Computed values

The reaction C5H9O2* + H2O → tBuCOOH + OH* at a full inhibitor layer of pivalic acid (bound by tBuCOOH + OH* → C5H9O2* + H2O; 3.3 per nm²) on a-HfO2 slab with 6.7 surface OH per nm² (1.19 nm² supercell) was studied in rev-vdW-DF2//r²SCAN+rVV10 (remark: r2SCAN+rVV10 missed its lab check on layers' densities and losses; one patch of a glass that a learned potential made), where its final-state energy with products adsorbed, relative to reactants at infinite separation equals -0.11 eV, its energy of the separated products relative to the separated reactants equals 0.77 eV and its ΔE_des (gaseous product) equals 0.87 eV.